Computed values

We ran r2SCAN+rVV10 with HSE06 band edges on the rhombohedral SnSb₂Te₄(0001)/rhombohedral La₂GeI₂(0001) heterojunction and found that its valence band offset ΔEv (positive if lower in the substrate) is 0.27 eV and its conduction band offset ΔEc (positive if lower in the substrate) is -0.15 eV.
When P63/mmc CuAlO2(11-20) on P63mc AlN(11-20) is calculated with r2SCAN+rVV10 with HSE06 band edges, the valence band offset ΔEv (positive if lower in the substrate) is 1.00 eV and the conduction band offset ΔEc (positive if lower in the substrate) is -1.14 eV.
When the hexagonal ZnO(10-10)/monoclinic HfO₂(10-1) heterojunction is calculated with r2SCAN+rVV10 with HSE06 band edges, the valence band offset ΔEv (positive if lower in the substrate) is 0.25 eV and the conduction band offset ΔEc (positive if lower in the substrate) is -2.89 eV. Experimentally, the interface of ZnO with HfO2 has a conduction band offset of 2.29 eV (HfO2's edge is the higher).
We ran r2SCAN+rVV10 on the zinc-blende AlSb(110)/chalcopyrite CuInTe₂(110) heterojunction, fit 2 (remark: this method missed its lab check) and found that its valence band offset ΔEv (positive if lower in the substrate) is -0.24 eV and its conduction band offset ΔEc (positive if lower in the substrate) is 0.72 eV.
When the cubic PbS(100)/cubic SrTiO₃(100) heterojunction is calculated with r2SCAN+rVV10 with HSE06 band edges, the valence band offset ΔEv (positive if lower in the substrate) is 2.46 eV.
We ran r2SCAN+rVV10 with dielectric-dependent hybrid r2SCAN band edges on the tetragonal AgAlSe₂(101)/tetragonal MgSiAs₂(101) heterojunction, fit 2 (remark: this method missed its lab check) and found that its valence band offset ΔEv (positive if lower in the substrate) is -0.26 eV and its conduction band offset ΔEc (positive if lower in the substrate) is 0.54 eV.
When the chalcopyrite MgGeAs₂(001)/chalcopyrite CuAlTe₂(001) heterojunction, fit 2 is calculated with r2SCAN+rVV10 with HSE06 band edges (remark: not checked against measurements), the valence band offset ΔEv (positive if lower in the substrate) is -0.40 eV and the conduction band offset ΔEc (positive if lower in the substrate) is -0.99 eV.
We ran r2SCAN+rVV10 with HSE06 band edges on the monoclinic In₂Ge₂O₇(110)/zinc-blende AlSb(110) heterojunction and found that its valence band offset ΔEv (positive if lower in the substrate) is -3.29 eV and its conduction band offset ΔEc (positive if lower in the substrate) is -0.97 eV.
When Fm-3m ZrO2(111) on Fm-3m Rb2SnCl6(111) is calculated with r2SCAN+rVV10 with HSE06 band edges, the valence band offset ΔEv (positive if lower in the substrate) is 0.48 eV and the conduction band offset ΔEc (positive if lower in the substrate) is 1.70 eV.
We ran r2SCAN+rVV10 with HSE06 band edges on the hexagonal GaN(10-10)/cubic ZrO₂(111) heterojunction and found that its valence band offset ΔEv (positive if lower in the substrate) is 1.54 eV and its conduction band offset ΔEc (positive if lower in the substrate) is -0.26 eV. As measured, the interface of GaN with ZrO2 has a valence band offset of 1 eV (GaN's edge is the higher, film, ZrO2 by atomic layer deposition, XPS) and a conduction band offset of 1.2 eV (ZrO2's edge is the higher, film, ZrO2 by atomic layer deposition, XPS).
When the tetragonal BaTiO₃(100)/cubic Si(100) heterojunction is calculated with r2SCAN+rVV10 with dielectric-dependent hybrid r2SCAN band edges (remark: this method missed its lab check), the valence band offset ΔEv (positive if lower in the substrate) is -2.26 eV and the conduction band offset ΔEc (positive if lower in the substrate) is 0.27 eV.
When the trigonal CaCd₂As₂(0001)/pyrite-type RuTe₂(111) heterojunction is calculated with r2SCAN+rVV10 with HSE06 band edges, the valence band offset ΔEv (positive if lower in the substrate) is 0.47 eV and the conduction band offset ΔEc (positive if lower in the substrate) is 0.67 eV.
We ran r2SCAN+rVV10 with HSE06 band edges on Pmn21 AgCd2GaS4(100) on P21/c Ag2SiS3(001) and found that its valence band offset ΔEv (positive if lower in the substrate) is 0.05 eV and its conduction band offset ΔEc (positive if lower in the substrate) is -0.23 eV.
We ran r2SCAN+rVV10 with HSE06 band edges on R-3m Ba2PCl(10-14) on P31c Si3N4(10-10) and found that its valence band offset ΔEv (positive if lower in the substrate) is 1.61 eV and its conduction band offset ΔEc (positive if lower in the substrate) is -2.72 eV.
We ran r2SCAN+rVV10 with HSE06 band edges on the tetragonal HfO₂(100)/tetragonal CdZnTe₂(112) [zincblende (110)] heterojunction and found that its valence band offset ΔEv (positive if lower in the substrate) is -3.45 eV and its conduction band offset ΔEc (positive if lower in the substrate) is 1.33 eV.
When the tetragonal AlInAs₂(100) [zincblende (110)]/tetragonal AlGaAs₂(112) [zincblende (110)] heterojunction, fit 4 is calculated with DFT-HSE06 (remark: not checked against measurements), the valence band offset ΔEv (positive if lower in the substrate) is 0.16 eV and the conduction band offset ΔEc (positive if lower in the substrate) is -0.19 eV.